Calculated properties

P-for-Cu substitution at the metastable form of the commensurate interface of Al-terminated θ-phase CuAl$_{2}$(001) with Ta-terminated WC-structured TaN(0001) (most stable solute position, Γ = 1/1.08 atoms/nm², 3:15 interface supercell, twisted by 15°, TaN lattice strained 0.1% and -3.7%) was studied in r2SCAN (remark: an idealized interface, with no sites tried inside the TaN; the clean interface may be only metastable), where its minimum P-Cu distance from the solute equals 2.26 angstrom, its minimum P-Ta distance from the solute equals 2.55 angstrom, its minimum P-Al distance from the solute equals 2.67 angstrom and its Voronoi volume of the P solute equals 15.3 Å³.